Simulation summary

- InGaZnO₄ (amorphous), O atom (bonded to 2 In and 1 Ga at 1.95 to 2.13 Å), defect-free, quenched sample 8: r²SCAN (remark: such values missed their lab check; a learned potential made the glass) C_Q(¹⁷O) 2.89 MHz, quadrupolar asymmetry parameter ηQ 0.50